First-principles data

Formula  Space group  Method  Remark  Mixing energy relative to ZrNb3O6 and ZrTa3O6 in the R-3 structure [meV per atom]
Zr2TaNb5O12  P1, triclinic  HSE06  doubtful: it includes the strain energy of another functional's geometry  -2.401